Relaxed structures from a DFT study of the Ga vacancy at the Ga core of the 90° Shockley partial in GaSb (F-43m)

They can include metastable forms and reference structures, such as a clean host or a free molecule. Learned potentials proposed many of the starting structures, and made any amorphous part.

The defect in the dipole's cell (Ga287Sb288, charge -3), relaxed in r2SCAN:
575
Lattice="21.2393 -21.3152 0.0118 23.7565 21.3152 -0.032 0 0 17.3492" pbc="T T T"
Sb 22.112 -18.206 0.011
Ga 24.585 -17.3 0.011
Sb 16.971 -14.635 0.009
Sb 24.483 -14.645 0.009
Ga 19.481 -13.746 0.013
Ga 26.951 -13.714 0.003
Sb 11.887 -11.07 0.019
Sb 19.443 -11.086 0.012
Sb 26.92 -11.073 0.002
Ga 21.952 -10.203 0.009
Sb 29.431 -7.566 -0.002
Sb 21.984 -7.546 0.012
Ga 24.488 -6.654 0.008
Ga 31.92 -6.7 0.017
Ga 16.974 -6.632 0.005
Ga 9.405 -6.376 0.011
Sb 31.953 -4.053 0.007
Sb 17.09 -3.975 0.003
Sb 24.605 -3.997 0.012
Ga 4.151 -3.095 0.015
Ga 19.633 -3.123 0.007
Ga 27.107 -3.094 0.001
Sb 19.993 -0.472 0.006
Ga 1.229 0.45 0.035
Ga 8.591 0.505 0.047
Ga 22.502 0.45 -0.007
Sb 22.848 3.1 0.003
Sb 30.441 3.082 -0.015
Sb 38.342 3.065 -0.001
Sb 15.484 3.156 0.004
Ga 17.959 4.012 0.005
Ga 25.375 4.014 0.003
Ga 40.838 4.021 -0.014
Sb 33.094 6.605 0.014
Sb 18.05 6.652 0.005
Sb 25.508 6.676 0.002
Ga 20.534 7.546 -0.001
Ga 35.621 7.547 -0.011
Ga 28.032 7.579 0.005
Sb 13.125 10.169 -0.017
Sb 20.569 10.197 0
Sb 28.091 10.249 -0.001
Ga 15.609 11.034 0.022
Ga 23.057 11.103 -0.008
Ga 30.614 11.179 0.008
Sb 23.026 13.761 -0.014
Sb 30.646 13.867 -0.007
Ga 18.054 14.571 -0.019
Ga 25.52 14.661 -0.014
Sb 25.41 17.319 -0.022
Ga 20.404 18.181 -0.02
Sb 3.764 -0.438 0.095
Ga 33.047 3.901 0.053
Sb 15.586 13.671 0.056
Ga 34.45 -3.267 0.156
Ga 14.886 0.576 0.296
Sb 34.936 -0.681 0.612
Ga 12.57 0.458 1.301
Sb 13.207 -3.836 1.837
Sb 37.579 -0.644 1.905
Sb 11.837 3.033 2.015
Sb 30.629 -11.106 2.145
Ga 13.243 -6.468 2.14
Sb 31.049 -0.477 2.112
Ga 26.208 0.466 2.139
Ga 42.521 0.473 2.14
Ga 7.014 4.067 2.133
Ga 14.241 4.068 2.129
Ga 9.418 7.579 2.099
Sb 21.654 17.283 2.145
Ga 24.121 18.192 2.145
Sb 18.382 -18.192 2.175
Ga 20.872 -17.292 2.181
Sb 20.75 -14.64 2.177
Sb 28.182 -14.612 2.158
Ga 15.654 -13.786 2.178
Ga 23.242 -13.751 2.176
Sb 15.65 -11.101 2.171
Sb 23.202 -11.096 2.174
Ga 33.129 -10.293 2.159
Ga 18.175 -10.203 2.184
Ga 25.691 -10.197 2.175
Ga 10.632 -10.096 2.181
Sb 33.117 -7.666 2.163
Sb 18.212 -7.534 2.189
Sb 25.719 -7.547 2.174
Sb 10.685 -7.396 2.162
Ga 20.737 -6.66 2.185
Ga 28.214 -6.668 2.164
Sb 20.861 -3.998 2.191
Sb 28.304 -4.012 2.166
Sb 5.475 -3.938 2.188
Ga 37.999 -3.252 2.151
Ga 15.787 -3.135 2.186
Ga 23.382 -3.098 2.178
Ga 30.798 -3.139 2.181
Ga 7.991 -2.985 2.16
Sb 16.369 -0.493 2.227
Sb 23.675 -0.444 2.183
Ga 18.848 0.418 2.199
Ga 5.078 0.466 2.248
Sb 4.58 3.108 2.168
Sb 19.133 3.076 2.174
Sb 26.622 3.111 2.168
Ga 36.923 3.867 2.158
Ga 21.627 3.987 2.173
Ga 29.195 3.987 2.169
Sb 21.758 6.647 2.168
Sb 36.879 6.579 2.15
Sb 14.329 6.695 2.165
Sb 29.293 6.663 2.17
Ga 16.823 7.522 2.173
Ga 31.842 7.531 2.193
Ga 24.257 7.562 2.167
Sb 16.846 10.161 2.183
Sb 24.31 10.224 2.163
Sb 31.883 10.232 2.169
Ga 19.321 11.07 2.168
Ga 26.816 11.131 2.161
Sb 19.29 13.72 2.163
Sb 26.807 13.795 2.155
Ga 21.764 14.629 2.156
Ga 29.321 14.713 2.15
Sb 23.776 20.852 2.159
Ga 35.591 -6.815 2.262
Sb 35.561 -4.185 2.342
Sb 34.273 3.006 2.272
Sb 7.655 -0.326 2.387
Ga 33.511 0.438 2.543
Sb 12.677 -0.451 3.88
Ga 12.179 -3.087 4.149
Sb 41.232 -0.465 4.237
Ga 38.659 0.449 4.174
Ga 10.675 4.079 4.201
Sb 10.653 6.713 4.249
Sb 22.122 -18.204 4.349
Sb 16.968 -14.652 4.341
Sb 24.478 -14.653 4.345
Ga 19.48 -13.76 4.345
Ga 26.955 -13.76 4.341
Sb 11.884 -11.083 4.343
Sb 19.45 -11.101 4.344
Sb 26.908 -11.116 4.339
Ga 29.393 -10.255 4.322
Ga 14.406 -10.159 4.342
Ga 21.957 -10.213 4.344
Sb 21.995 -7.555 4.344
Sb 29.386 -7.622 4.332
Sb 14.435 -7.481 4.32
Ga 31.885 -6.847 4.331
Ga 24.495 -6.654 4.342
Ga 9.411 -6.463 4.333
Sb 31.879 -4.23 4.323
Sb 39.213 -4.07 4.344
Sb 24.613 -3.998 4.339
Sb 9.437 -3.759 4.32
Ga 4.125 -3.112 4.341
Ga 27.116 -3.105 4.334
Sb 3.751 -0.453 4.349
Sb 27.372 -0.448 4.323
Ga 29.868 0.443 4.264
Ga 1.247 0.458 4.33
Sb 15.424 3.075 4.28
Sb 22.854 3.101 4.343
Sb 38.312 3.095 4.31
Sb 8.197 3.234 4.329
Ga 17.909 3.963 4.334
Ga 25.381 4.011 4.334
Ga 40.835 4.005 4.303
Sb 18.031 6.618 4.339
Sb 25.511 6.676 4.334
Ga 20.517 7.522 4.334
Ga 35.625 7.53 4.328
Ga 13.125 7.577 4.33
Ga 28.035 7.579 4.331
Sb 13.12 10.204 4.337
Sb 20.561 10.176 4.33
Sb 28.093 10.251 4.328
Ga 23.048 11.091 4.332
Ga 30.619 11.169 4.328
Sb 23.019 13.748 4.325
Sb 30.638 13.855 4.318
Ga 18.053 14.596 4.337
Ga 25.512 14.646 4.32
Sb 25.393 17.302 4.315
Ga 20.408 18.198 4.305
Ga 24.597 -17.302 4.352
Ga 16.973 -6.616 4.371
Sb 17.074 -3.949 4.377
Ga 19.628 -3.101 4.368
Sb 19.951 -0.448 4.429
Ga 15.144 0.403 4.377
Ga 22.49 0.451 4.383
Sb 30.424 3.067 4.361
Ga 33.048 3.904 4.449
Sb 33.088 6.605 4.394
Ga 15.619 11.019 4.357
Sb 15.606 13.648 4.39
Ga 34.292 -3.291 4.508
Ga 8.774 0.66 4.662
Sb 33.796 -0.694 5.003
Ga 11.062 0.615 5.666
Sb 31.171 -0.66 6.279
Sb 37.675 -0.496 6.409
Ga 42.486 0.453 6.418
Sb 11.808 3.113 6.361
Ga 9.43 7.561 6.441
Sb 18.354 -18.207 6.51
Ga 20.853 -17.31 6.515
Sb 20.739 -14.654 6.517
Sb 28.184 -14.611 6.524
Ga 23.235 -13.766 6.517
Ga 15.706 -13.747 6.514
Sb 15.683 -11.083 6.502
Sb 23.195 -11.11 6.515
Sb 30.635 -11.114 6.488
Ga 33.121 -10.26 6.518
Ga 18.204 -10.202 6.516
Ga 25.683 -10.213 6.507
Ga 10.63 -10.147 6.517
Sb 25.707 -7.564 6.511
Sb 33.112 -7.632 6.527
Sb 10.641 -7.454 6.512
Sb 18.248 -7.543 6.515
Ga 20.767 -6.66 6.517
Ga 28.202 -6.707 6.507
Ga 13.19 -6.56 6.502
Sb 28.266 -4.062 6.509
Sb 5.442 -3.993 6.502
Sb 20.899 -4.003 6.516
Sb 13.223 -3.875 6.487
Ga 30.756 -3.263 6.479
Ga 37.96 -3.163 6.492
Ga 7.952 -3.057 6.476
Ga 23.418 -3.1 6.517
Sb 23.742 -0.449 6.526
Ga 26.253 0.477 6.515
Sb 4.591 3.114 6.509
Sb 19.111 3.076 6.512
Sb 26.611 3.123 6.512
Ga 14.291 3.982 6.464
Ga 21.62 3.98 6.507
Ga 29.165 4.01 6.504
Ga 37.03 3.993 6.517
Ga 7.037 4.069 6.524
Sb 14.324 6.636 6.484
Sb 21.751 6.643 6.506
Sb 29.279 6.676 6.507
Sb 36.947 6.664 6.496
Ga 16.811 7.505 6.506
Ga 24.254 7.547 6.503
Ga 31.817 7.561 6.531
Sb 16.845 10.147 6.521
Sb 24.302 10.208 6.5
Sb 31.863 10.241 6.508
Ga 19.324 11.053 6.498
Ga 26.809 11.105 6.498
Sb 19.301 13.7 6.49
Sb 26.784 13.766 6.491
Ga 21.766 14.641 6.49
Ga 29.294 14.662 6.483
Sb 21.658 17.3 6.479
Ga 24.131 18.206 6.481
Sb 23.793 20.868 6.462
Ga 35.601 -6.81 6.562
Sb 35.568 -4.18 6.615
Ga 15.817 -3.033 6.559
Sb 7.337 -0.439 6.597
Ga 4.861 0.45 6.551
Ga 18.651 0.433 6.595
Sb 34.512 3.061 6.614
Sb 16.055 -0.367 6.736
Ga 35.233 0.479 6.875
Sb 11.067 -0.424 8.193
Sb 39.21 -4.101 8.635
Ga 11.726 -3.017 8.559
Sb 27.557 -0.451 8.614
Sb 41.373 -0.468 8.622
Ga 30.147 0.449 8.586
Ga 38.882 0.426 8.56
Sb 30.471 3.097 8.644
Ga 10.685 4.067 8.554
Sb 10.646 6.697 8.61
Ga 13.129 7.545 8.649
Ga 20.403 18.183 8.647
Sb 22.115 -18.208 8.686
Ga 24.592 -17.31 8.685
Sb 24.488 -14.652 8.684
Sb 16.974 -14.644 8.687
Ga 19.484 -13.754 8.689
Ga 26.954 -13.715 8.679
Sb 11.883 -11.081 8.695
Sb 19.453 -11.094 8.688
Sb 26.923 -11.074 8.678
Ga 14.415 -10.192 8.673
Ga 21.961 -10.205 8.685
Ga 29.42 -10.217 8.661
Sb 29.435 -7.569 8.677
Sb 14.455 -7.52 8.652
Sb 22.002 -7.547 8.689
Ga 16.995 -6.65 8.682
Ga 31.926 -6.705 8.693
Ga 9.322 -6.613 8.691
Ga 24.506 -6.65 8.685
Sb 31.967 -4.055 8.692
Sb 9.217 -3.95 8.689
Sb 17.116 -3.99 8.679
Sb 24.633 -3.99 8.687
Ga 4.159 -3.104 8.688
Ga 19.664 -3.116 8.684
Ga 27.143 -3.095 8.684
Sb 20.006 -0.466 8.686
Ga 1.228 0.447 8.703
Ga 8.594 0.416 8.742
Ga 22.522 0.449 8.679
Sb 8.261 3.1 8.658
Sb 22.847 3.1 8.68
Sb 38.34 3.061 8.673
Sb 15.503 3.213 8.678
Ga 33.072 3.926 8.727
Ga 17.98 4.04 8.68
Ga 25.374 4.008 8.683
Ga 40.838 4.012 8.662
Sb 33.096 6.619 8.687
Sb 18.059 6.675 8.68
Sb 25.498 6.667 8.678
Ga 35.628 7.539 8.665
Ga 20.542 7.559 8.674
Ga 28.022 7.553 8.682
Sb 13.124 10.174 8.66
Sb 20.573 10.207 8.674
Sb 28.066 10.217 8.674
Ga 15.613 11.025 8.687
Ga 23.06 11.108 8.668
Ga 30.586 11.11 8.684
Sb 15.592 13.658 8.716
Sb 23.026 13.764 8.661
Sb 30.565 13.779 8.668
Ga 18.056 14.572 8.65
Ga 25.52 14.66 8.661
Sb 25.414 17.317 8.651
Ga 34.469 -3.271 8.828
Sb 3.767 -0.448 8.763
Ga 14.931 0.648 9.016
Sb 34.986 -0.687 9.277
Ga 12.646 0.63 10.03
Sb 37.597 -0.657 10.6
Sb 13.232 -3.859 10.695
Sb 11.869 3.13 10.698
Sb 28.187 -14.622 10.829
Ga 23.244 -13.752 10.848
Sb 23.208 -11.097 10.849
Sb 30.631 -11.115 10.828
Ga 33.126 -10.288 10.839
Ga 25.696 -10.193 10.85
Sb 33.114 -7.661 10.848
Ga 28.226 -6.662 10.845
Ga 13.194 -6.544 10.783
Ga 38.014 -3.267 10.824
Ga 15.863 -3.067 10.828
Sb 31.129 -0.476 10.844
Sb 23.745 -0.443 10.844
Ga 26.307 0.456 10.807
Ga 42.509 0.468 10.808
Sb 4.59 3.1 10.842
Sb 26.638 3.108 10.839
Ga 36.93 3.875 10.835
Ga 7.027 4.053 10.794
Ga 14.278 4.126 10.815
Sb 29.298 6.646 10.843
Sb 36.884 6.585 10.831
Sb 14.346 6.739 10.845
Sb 21.758 6.651 10.844
Ga 9.423 7.567 10.784
Ga 24.257 7.561 10.846
Sb 24.305 10.221 10.841
Ga 19.327 11.082 10.843
Ga 26.812 11.122 10.841
Sb 19.291 13.729 10.837
Sb 26.794 13.784 10.834
Ga 21.765 14.634 10.832
Ga 29.307 14.689 10.846
Sb 21.651 17.287 10.817
Ga 24.12 18.193 10.817
Sb 23.767 20.851 10.824
Sb 18.38 -18.196 10.851
Ga 20.87 -17.295 10.854
Sb 20.752 -14.643 10.853
Ga 15.659 -13.788 10.855
Sb 15.657 -11.103 10.853
Ga 18.183 -10.209 10.856
Ga 10.631 -10.138 10.873
Sb 18.229 -7.54 10.864
Sb 25.73 -7.542 10.852
Sb 10.643 -7.443 10.867
Ga 35.6 -6.845 10.921
Ga 20.754 -6.658 10.856
Sb 5.463 -3.961 10.87
Sb 20.887 -3.996 10.863
Sb 28.331 -4.005 10.854
Ga 23.41 -3.093 10.851
Ga 30.83 -3.135 10.877
Ga 7.987 -3.038 10.925
Sb 16.395 -0.444 10.925
Ga 18.884 0.431 10.884
Ga 5.073 0.453 10.916
Sb 34.289 3.03 10.941
Sb 19.137 3.089 10.852
Ga 21.632 3.993 10.851
Ga 29.212 3.968 10.853
Ga 16.84 7.547 10.851
Ga 31.843 7.519 10.877
Sb 16.853 10.181 10.86
Sb 31.874 10.215 10.853
Sb 35.589 -4.226 10.992
Sb 7.654 -0.371 11.072
Ga 33.612 0.45 11.204
Sb 12.647 -0.417 12.558
Sb 41.235 -0.465 12.919
Ga 38.664 0.45 12.865
Ga 10.678 4.053 12.916
Sb 10.658 6.695 12.939
Sb 22.119 -18.203 13.021
Ga 24.594 -17.298 13.019
Sb 16.969 -14.652 13.018
Sb 24.479 -14.649 13.017
Ga 19.481 -13.759 13.019
Ga 26.957 -13.755 13.008
Sb 11.886 -11.078 13.039
Sb 19.452 -11.099 13.021
Sb 26.912 -11.11 13.013
Ga 21.959 -10.21 13.017
Ga 29.398 -10.246 13
Ga 14.401 -10.133 13.008
Sb 22 -7.552 13.02
Sb 29.397 -7.61 13.014
Sb 14.422 -7.446 12.999
Ga 31.89 -6.806 13.015
Ga 16.969 -6.609 13.023
Ga 24.501 -6.649 13.018
Sb 31.914 -4.187 13.031
Sb 39.216 -4.075 13.026
Sb 24.627 -3.993 13.018
Sb 17.068 -3.944 13.043
Ga 4.117 -3.114 13.026
Ga 19.627 -3.098 13.021
Ga 27.132 -3.097 13.021
Ga 12.198 -3.046 13.007
Sb 3.738 -0.455 13.015
Sb 27.436 -0.447 13.015
Ga 22.525 0.448 13.039
Ga 29.958 0.411 13.046
Ga 1.236 0.458 12.995
Sb 15.425 3.079 12.96
Sb 22.861 3.101 13.015
Sb 30.435 3.058 13.048
Sb 38.309 3.096 12.99
Sb 8.193 3.223 12.996
Ga 17.908 3.967 13.016
Ga 25.39 4.005 13.01
Ga 40.833 4.003 12.98
Sb 18.03 6.623 13.017
Sb 25.515 6.672 13.007
Ga 20.518 7.525 13.012
Ga 35.627 7.534 13.012
Ga 13.124 7.579 13.016
Ga 28.04 7.572 13.006
Sb 13.118 10.206 13.018
Sb 20.56 10.179 13.007
Sb 28.095 10.246 13.004
Ga 15.618 11.021 13.039
Ga 23.046 11.092 13.01
Ga 30.62 11.168 13.014
Sb 23.016 13.749 13.003
Sb 30.638 13.854 13.008
Ga 18.052 14.592 13.015
Ga 25.509 14.645 13.003
Sb 25.386 17.301 12.988
Ga 20.408 18.197 12.982
Ga 9.409 -6.455 13.054
Sb 9.441 -3.75 13.062
Ga 34.361 -3.297 13.146
Sb 19.983 -0.449 13.099
Ga 15.122 0.405 13.075
Ga 33.048 3.902 13.128
Sb 33.094 6.604 13.077
Sb 15.603 13.648 13.07
Ga 8.735 0.645 13.35
Sb 33.959 -0.719 13.559
Ga 10.997 0.548 14.393
Sb 31.304 -0.571 15.091
Sb 37.703 -0.499 15.109
Ga 42.491 0.453 15.098
Sb 11.803 3.053 15.072
Ga 14.279 3.959 15.15
Ga 9.431 7.559 15.12
Sb 23.798 20.87 15.139
Sb 18.354 -18.206 15.186
Ga 20.851 -17.307 15.19
Sb 20.739 -14.65 15.192
Sb 28.18 -14.602 15.191
Ga 23.234 -13.76 15.189
Ga 15.7 -13.735 15.184
Sb 15.675 -11.067 15.172
Sb 23.195 -11.104 15.19
Sb 30.636 -11.115 15.164
Ga 33.12 -10.254 15.196
Ga 18.196 -10.19 15.184
Ga 25.685 -10.205 15.179
Ga 10.635 -10.098 15.207
Sb 25.712 -7.554 15.188
Sb 33.112 -7.626 15.203
Sb 18.232 -7.531 15.185
Sb 10.685 -7.397 15.212
Ga 35.601 -6.802 15.246
Ga 20.753 -6.657 15.184
Ga 28.206 -6.68 15.182
Ga 13.218 -6.41 15.167
Sb 5.434 -3.981 15.182
Sb 20.88 -4 15.184
Sb 28.294 -4.034 15.194
Ga 37.968 -3.165 15.178
Ga 15.738 -3.091 15.207
Ga 23.403 -3.101 15.184
Ga 30.77 -3.149 15.162
Ga 7.93 -3.027 15.229
Sb 23.738 -0.451 15.196
Ga 4.826 0.466 15.219
Ga 26.246 0.472 15.182
Sb 4.575 3.126 15.18
Sb 19.111 3.069 15.186
Sb 26.618 3.12 15.187
Ga 21.62 3.977 15.18
Ga 29.173 4.017 15.187
Ga 37.019 3.989 15.196
Ga 7.021 4.082 15.181
Sb 14.319 6.619 15.163
Sb 21.752 6.64 15.18
Sb 29.284 6.684 15.185
Sb 36.945 6.662 15.175
Ga 16.804 7.5 15.186
Ga 24.257 7.546 15.177
Ga 31.822 7.572 15.213
Sb 16.839 10.146 15.204
Sb 24.305 10.208 15.175
Sb 31.877 10.259 15.191
Ga 19.32 11.049 15.176
Ga 26.812 11.109 15.175
Sb 19.297 13.697 15.169
Sb 26.792 13.77 15.169
Ga 21.762 14.639 15.168
Ga 29.302 14.678 15.177
Sb 21.655 17.299 15.157
Ga 24.127 18.207 15.158
Sb 35.574 -4.174 15.297
Sb 7.285 -0.413 15.285
Ga 18.65 0.425 15.257
Sb 34.504 3.044 15.291
Sb 13.143 -3.749 15.395
Sb 16.07 -0.418 15.392
Ga 35.252 0.465 15.524
Sb 10.898 -0.653 16.861
Ga 30.007 0.437 17.218
Ga 38.907 0.438 17.242
Ga 10.686 4.056 17.244
Ga 14.413 -10.158 17.342
Ga 29.414 -10.212 17.33
Sb 14.439 -7.491 17.32
Sb 39.209 -4.103 17.322
Sb 9.436 -3.62 17.347
Sb 41.388 -0.468 17.308
Sb 27.45 -0.45 17.334
Sb 8.237 3.156 17.328
Sb 10.649 6.689 17.288
Ga 13.129 7.539 17.325
